La2LuScO6 [R3] by r2SCAN -> calculated band-gap energy 4.48 eV
alpha-strontium uranate by r2SCAN+rVV10 -> calculated band-gap energy 2.33 eV
CaBeSi (calcium beryllium silicide) [I4_1md, No. 109] by r2SCAN -> calculated band-gap energy 0.00 eV
BaLaFeH7 (barium lanthanum iron hydride) [F-43m, No. 216] by HSE06 -> calculated band-gap energy 1.42 eV